First-principles data

compound, symmetry, theory, energy of formation [eV/atom]
InBe₂Zr₂, P3̄m1, r²SCAN, 0.2
Ga₃₅ScN₃₆, P3m1, r²SCANh, -0.7
Nb₁₂RuBi₃O₃₆, P1, r²SCAN, -2.5
Sc3TlN, Pm-3m, r²SCAN, -1.2
Sc₄C₃, I4̄3d, r²SCANh, -0.7
ScNdSi, I4/mmm, r²SCAN, -0.7
VAl₇Y₈O₂₄, P1̄, r²SCAN, -3.6
Ni₈Zr₃Mg, R3m, r²SCAN, -0.4
AlY₂H₂, I4/mmm, r²SCAN, -0.7
La5NiAu2, Pbam, r²SCAN+rVV10, -0.5
Na6MnTe4, P63mc, r²SCAN+rVV10, -1.0
TlNbTi₂, P4/mmm, r²SCAN, -0.1
Te₂SeO₇, Pmn2₁, r²SCAN+rVV10, -0.9
Sc₂MgO₄, Fd3̄m, r²SCAN, -3.6
Ba2Sc2O5, Pbam, r²SCAN, -3.4
Mn5Co6Si, Immm, r²SCAN, -0.2